Simulation summary

| formula | symmetry | theory | volume per atom [Å³/atom] |
|---|---|---|---|
| Mo2P | P21/m | r2SCAN meta-GGA | 14.8 |
| AgF5Pu | No. 15 | r2SCAN+U | 14.4 |
| Cu2FePt2 | No. 12 | r2SCAN meta-GGA | 13.3 |
| Ca2Rh2ZnSn3 | Cm | r2SCAN meta-GGA | 21.4 |
| AgCuZn2 | No. 123 | r2SCAN meta-GGA | 14.0 |
| Co6Ge4ScSi2 | No. 191 | r2SCAN meta-GGA | 12.4 |
| AuCo4La8 | No. 12 | r2SCAN meta-GGA | 29.2 |
| PdPt2Zn | No. 11 | r2SCAN meta-GGA | 14.7 |
| As2Rh3Sc | No. 12 | r2SCAN meta-GGA | 16.0 |
| BC2Nb4 | No. 63 | r2SCAN meta-GGA | 12.6 |
| AgAsLa | No. 194 | r2SCAN meta-GGA | 23.9 |
| Y3PbC | Pm-3m | r2SCAN meta-GGA | 23.6 |
| MgSc2Nb3N6 | C2/m | r2SCAN meta-GGA | 10.8 |
| GaLa3Rh | No. 12 | r2SCAN meta-GGA | 29.0 |
| Ga4IrRh3Y2 | No. 115 | r2SCAN meta-GGA | 17.8 |
| CoPtGa2 | P4/mmm | r2SCAN meta-GGA | 13.3 |